V2Se in P4/nmm, Br substituting for Se, 1 in 8 by PET-MAD-S 1.6 (machine-learned potential) (remark: doubtful: it includes the strain energy of another functional's geometry) => substitution energy 0.81 eV
Ba-Ir-Ga compound BaIr₂Ga₃ in Cmcm, In_Ga (6-fold site), 1/12 substitution by r2SCAN => substitution energy 0.65 eV
SrIn2P2 in R-3m, Sn substituting for In, 1 in 14 by r²SCAN+D3(BJ)-ATM (remark: doubtful) => substitution energy 1.29 eV
galena (lead sulphide) in Fm3̄m, Pd_Pb, 1/16 substitution by PET-OMat-S (machine-learned potential) => substitution energy 2.11 eV
stannite copper cadmium germanium selenide, Ag_Cd, 1/5 substitution by WC (remark: doubtful: it includes the strain energy of another functional's geometry) => substitution energy 0.89 eV
Ba-Pt-Zn compound BaPtZn in P6₃/mmc, Sr_Ba, 1/8 substitution by r2SCAN => substitution energy -0.07 eV
Ti₂SiN in P6₃/mmc, Sn_Si, 1/8 substitution by PET-OMat-S (machine-learned potential) => substitution energy 0.92 eV
BaCo2S3 in Cmcm, As substituting for S (4-fold site), 1 in 12 by PBEsol => substitution energy 0.65 eV
cubic BaSnO3 in Pm-3m, Er substituting for Ba, 1 in 8 by PBEsol => substitution energy -0.08 eV
titanium niobium vanadium nitride (Ti₄Nb₃VN₈) in Cm, Zr_Ti (site 3 of 4), 1/12 substitution by PBEsol => substitution energy 0.31 eV
Ca-Au-Ga compound Ca₂AuGa in Fm3̄m, Al_Ga, 1/8 substitution by r2SCAN => substitution energy 0.63 eV
Cu2MnSiSe4 in Pmn21, Ga substituting for Si, 1 in 4 by PET-OMat-S (machine-learned potential) => substitution energy -0.57 eV
chalcopyrite copper gallium ditelluride in I4̄2d, Ge_Te, 1/16 substitution by LDA (remark: doubtful: it includes the strain energy of another functional's geometry) => substitution energy 1.40 eV
weissbergite (thallium antimony disulfide), Te_S (site 4 of 4), 1/16 substitution by HSE06 (remark: doubtful: it includes the strain energy of another functional's geometry) => substitution energy 0.45 eV
SnGe₃S₂Te₂ in Pm, Se_S (5-fold site), 1/8 substitution by HSE06 => substitution energy -0.06 eV
Ca₃AsClBr₂ in P4/mmm, Se_As, 1/4 substitution by r2SCAN => substitution energy -0.28 eV